DFT results

4H-SiC (space group #186), Si-site vacancy adjacent to a S substitutional on C, 4H crystal, complex on hexagonal (h) silicon and cubic (k) carbon sites, Q = +1, electron spin 3/2, roughly Cs geometry | r²SCAN on HSE06 geometries (remark: a state with opposed spins is lower; the ground state is unsure) | summed spin population Σρ(C) 2.75 electrons | summed spin population Σρ(S) 0.10 electrons | summed spin population Σρ(Si) 0.15 electrons